With DFT-HSE06, we obtain for FeAsO3 [Pnma] a formation energy of -1.31 eV/atom.
With DFT-r2SCAN, we obtain for ordered MgSe0.2S0.8 [C2/m] a formation energy of -1.63 eV/atom.
Calculations on CuZn2AlSe4 [Pmn21] with DFT-r2SCAN yield a formation energy of -0.80 eV/atom.
Calculations on δ′-SrSiO3 with DFT-r2SCAN yield a formation energy of -3.25 eV/atom. In experiments on SrSiO3 (C2/c), the formation enthalpy is -371.2 kcal/mol, or -3.219 eV/atom (single crystal, 298 K).
Calculations on CuFeO3 [R-3] with r²SCAN+U yield a formation energy of -1.17 eV/atom.
Calculations on KLiSi2O5 [P21] with DFT-HSE06 yield a formation energy of -2.69 eV/atom.
Calculations on Co3Pd [P63/mmc] with DFT-r2SCAN yield a formation energy of 0.01 eV/atom.
With DFT-r2SCAN, we obtain for Sc2Pt5Al [Pbam] a formation energy of -1.20 eV/atom.
With DFT-r2SCAN, we obtain for La3FeO6 [Cmc21] a formation energy of -3.23 eV/atom.
Calculations on Li5PS4Cl2 [Amm2] with r²SCAN+rVV10 yield a formation energy of -1.41 eV/atom.
With r²SCAN+rVV10, we obtain for LiTb2RuO6 [P21/c] a formation energy of -2.81 eV/atom.
Calculations on ScAsS4 [P-1] with r²SCAN+rVV10 yield a formation energy of -0.90 eV/atom.
Calculations on Li2NiGe2 [Pbam] (no spin) with DFT-r2SCAN yield a formation energy of -0.27 eV/atom.
Calculations on Cu2Al2TeS3 [C2] with DFT-r2SCAN yield a formation energy of -0.79 eV/atom.
With DFT-r2SCAN, we obtain for Co2GaGe [Fm-3m] a formation energy of -0.06 eV/atom.
With DFT-r2SCAN, we obtain for Sc4TeS2 [Cmcm] a formation energy of -1.59 eV/atom.
With r²SCAN+rVV10, we obtain for SbSiSe3 [R-3] a formation energy of -0.38 eV/atom.
With HSEsol, we obtain for La2SnSe5 [Pbam] a formation energy of -1.62 eV/atom.
Calculations on Ag2GeO3 [P212121] with r²SCAN+rVV10 yield a formation energy of -1.00 eV/atom.
Calculations on Na3As-type Li3P with DFT-r2SCAN yield a formation energy of -0.80 eV/atom.
With DFT-r2SCAN, we obtain for MgTi4N5 [C2/m] a formation energy of -1.80 eV/atom.
Calculations on Ti2Ta3B6 [Cmmm] with DFT-PBEsol yield a formation energy of -0.94 eV/atom.
Calculations on quadruple perovskite YCu3Fe4O12 [Im-3] with DFT-r2SCAN yield a formation energy of -1.58 eV/atom.
With DFT-r2SCAN, we obtain for SrCaGe [Pnma] a formation energy of -0.73 eV/atom.